Computed values

With r2SCAN+rVV10, we obtain for Tl₃Ba₂US₆ in C2/m an electron effective mass m* of 4.90 m_0.
Calculations on C11H10ClNO3 in P21 with r2SCAN+rVV10 yield a conduction-band effective mass at 7° from the c axis of 6.7 m_0, a b-axis electron effective mass of 7.3 m_0 and an effective electron mass at 7° to the a* axis of 19 m_0.
Calculations on BaZnIn₄ in Cmcm with DFT (r2SCAN) yield a resistivity × MFP, worst axis of 26.1 ×10⁻¹⁶ Ω m².
Calculations on ScFe2Si2 in Pbcm with DFT (r2SCAN) yield a Neel temperature of 717 K, a T_MFA of 1650 K, a Weiss temperature θW of 376 K, a width of the magnon spectrum of 707 meV, a largest spin-wave velocity of 78 km/s and a velocity of the slowest spin waves of 54 km/s.
Calculations on TiMoP in P6̄2m with DFT (r2SCAN) yield an absorption cross section per unit volume of a small sphere in water from 400 to 700 nm of 8.5 μm²/μm³ and an absorption cross section per unit volume of a small sphere in water from 700 to 1350 nm of 3.0 μm²/μm³.
Calculations on Am₄OBr₆ in P6₃mc with r2SCAN+rVV10 shifted to the HSE06 gap yield an ordinary index no at 589 nm (E ⊥ c) of 2.49 and a refractive index nc at 589 nm of 2.60.
With r2SCAN+U, we obtain for Mn3OF5 in C2/m a formation enthalpy of -2.75 eV/atom.
With DFT (r2SCAN), we obtain for NiP (nickel monophosphide) in Cmc2₁ a perceptual lightness L* of 78, an a* value of -1, a colour coordinate b* of 2 and a metric chroma C*ab of 2.
Calculations on RuPt₂ in I4/mmm with DFT (r2SCAN) yield an imaginary dielectric function ε2 (interband only) at 0.5 eV of 178, an imaginary dielectric function ε2 (interband only) at 0.75 eV of 117, an imaginary dielectric function ε2 (interband only) at 1 eV of 80, an imaginary dielectric function ε2 (interband only) at 1.25 eV of 57, an imaginary dielectric function ε2 (interband only) at 1.5 eV of 45 and an imaginary dielectric function ε2 (interband only) at 2 eV of 29.
Calculations on Cs₃SnGe₂Cl₉ in P3̄m1 with r2SCAN+rVV10 yield an in-plane (ab) electron effective mass of 0.32 m_0 and an electron effective mass along the c axis of 0.29 m_0.
Calculations on RbTl₂InCl₄ in P2/m with r2SCAN+rVV10 yield an energy above the hull (EAH) of 71 meV per atom, a cohesive energy Ec of 3.06 eV/atom, a crystallographic density Dx of 4.76 g/cc and a formation energy with SOC of -1.338 eV/atom.
With DFT (r2SCAN), we obtain for Sr₂Ir₃Zn₉ in C2/c a Fermi-level density of states g(EF) in the presence of SOC of 0.42 per eV per atom.
Calculations on La3Rh2Ir7 in R-3m with DFT (r2SCAN) yield a Rh–Ir nearest-neighbor distance of 2.62 angstrom, a minimum Ir–Ir interatomic distance of 2.65 angstrom, a La–Rh nearest-neighbor distance of 3.10 angstrom and a La–Ir nearest-neighbor distance of 3.11 angstrom.
Calculations on BaZnCrF7 in P21/c with r2SCAN+U yield a linear pressure coefficient of Eg of 9.5 meV/GPa, a theoretical dE_g/d ln V of -0.63 eV, a theoretical direct-gap volume deformation potential aV of -0.62 eV, a slope of ln(magnetic moment) vs. ln(volume) of 0.02 and a B of 66.2 GPa.
With DFT (r2SCAN), we obtain for LaIr₂Si in I4₁/amd an elastic stiffness constant C11 of 258 GPa, an elastic stiffness constant C12 of 113 GPa, an elastic stiffness constant C13 of 130 GPa, an elastic stiffness constant C33 of 272 GPa, an elastic stiffness constant C44 of 60.6 GPa and an elastic stiffness constant C66 of 93.0 GPa.
With DFT (r2SCAN), we obtain for EuSn₃ in Pm3̄m a real dielectric function ε1(633 nm) of -24 and an imaginary part of the dielectric constant at a wavelength of 633 nm of 26.
With r2SCAN shifted to the HSE06 gap, we obtain for Na8GeSi6O18 in R-3m a direct optical absorption onset E_onset at 1 μm⁻¹ of 6.57 eV, a theoretical absorption onset relative to the band gap of 0.39 eV, a direct optical absorption onset E_onset at 10 μm⁻¹ of 7.62 eV, a direct absorption coefficient at 589 nm of 0.00 per μm and a η_max of an ideal 0.5 μm thick solar cell (direct transitions only) of 0.0 %.
Calculations on C₈H₆Cl₂CuN₂ in C2/m with r2SCAN+rVV10 yield a shear elastic modulus of 9.2 GPa, an elastic modulus of 24.3 GPa, a Poisson's ratio ν of 0.32, a crystallographic density Dx of 2.16 g/cc, a B of 17.4 GPa and an elastic anisotropy index Aᵁ of 9.6.
Calculations on Rb₂InHCl₆ in Cm with hybrid DFT (HSE06) yield a theoretical minimum direct band gap of 4.86 eV and a theoretical electronic band gap Eg with SOC included of 4.79 eV.
With DFT (r2SCAN), we obtain for Na₂Pb(BO₃)₂ in R3̄ an effective mass of holes in the a–b plane of 3.6 m_0 and a c-axis hole effective mass of 15 m_0.
With DFT (r2SCAN), we obtain for Hf₃Ti₃Al₂ in Pmmm a formation enthalpy of -0.24 eV/atom.
Calculations on Y₄ZnSe₃ in I4/mmm with DFT (r2SCAN) yield an imaginary dielectric function ε2 (interband only) at 3 eV of 6.3 and an imaginary dielectric function ε2 (interband only) at 5 eV of 5.4.
Calculations on Na₂TlBiCl₆ in R3 with r2SCAN+rVV10 yield a splitting of the top two valence bands of 0.52 eV.
With r2SCAN+U, we obtain for Ba₂SrCr₂O₆ in I4/mmm a shear elastic modulus of 61.6 GPa, an elastic modulus of 157 GPa, a Poisson's ratio ν of 0.27, a crystallographic density Dx of 5.76 g/cc, a B of 112 GPa and an elastic anisotropy index Aᵁ of 0.69.